| crystal | space group | functional | speed of sound (shear waves, polycrystal) [km/s] | Debye temperature from elastic wave velocities [K] |
|---|---|---|---|---|
| tetragonal AlRu | P4/mmm, #123 | r²SCAN | 3.847 | 538.6 |
| monoclinic Al₄W₃VNb₄ | P2/m, #10 | MACE-MPA-0 (machine-learned potential) | 2.970 | 387.8 |
| orthorhombic AlTa | Cmmm, #65 | r²SCAN | 2.314 | 303.8 |
| ScHf3Ti2 | Amm2 | PET-OMAD-S (machine-learned potential) | 2.105 | 256.9 |
| triclinic AlGaZnSO₃ | P1, #1 | PBEsol | 3.059 | 421.7 |
| triclinic ScRbTeSe | P1, #1 | PET-MAD-S 1.6 (machine-learned potential) | 2.257 | 237.5 |
| orthorhombic Ga₃In₂P₃Se₃ | Pmm2, #25 | PBEsol | 2.368 | 272.5 |
| monoclinic CdIrSr₂ | Cm, #8 | r²SCAN | 1.184 | 120.3 |
| LaAlTa2O8 | P2/m | PBEsol | 3.245 | 468.8 |
| monoclinic Cd₂Mg₂TeS₃ | Cm, #8 | PBEsol | 2.006 | 227.5 |
| orthorhombic Zn₃BeS₂Se₂ | Amm2, #38 | PBEsol | 2.791 | 345.3 |
| orthorhombic ZnMgY₂Cs₂Se₆ | Amm2, #38 | PET-OMAD-S (machine-learned potential) | 1.781 | 189.8 |
| monoclinic Rh₃K₃TeSe₅ | Cm, #8 | PET-OMat-S (machine-learned potential) | 2.136 | 244.6 |
| Li2MgZrSe4 | P2/m | PBEsol | 2.548 | 310.1 |
| monoclinic Pt₄InHf₅ | C2/m, #12 | MACE-MPA-0 (machine-learned potential) | 1.599 | 193.5 |
| orthorhombic Al₂ScB₂N₅ | Imm2, #44 | PBEsol | 4.830 | 774.9 |